Computed values

Zn2Rh5NbY2 [P4/mbm, no. 127] / r2SCAN / formation energy: -0.67 eV per atom
AuTi4AsN2 [P-6m2, no. 187] / r2SCAN / formation energy: -1.31 eV per atom
HfAgRbTeSeS [P21/m, no. 11] / r2SCAN+rVV10 / formation energy: -1.23 eV per atom
Ga2Ir3Ti [Cmmm, no. 65] / r2SCAN / formation energy: -0.65 eV per atom
W3Nb5 [P4/mmm, no. 123] / r2SCAN / formation energy: -0.03 eV per atom
Zn2MgSb2 [P-3m1, no. 164] / r2SCAN / formation energy: -0.19 eV per atom
Bi3Ba5O [I4/mcm, no. 140] / r2SCAN+rVV10 / formation energy: -1.59 eV per atom
AlIn2Pd4Ca [R-3m, no. 166] / r2SCAN / formation energy: -0.71 eV per atom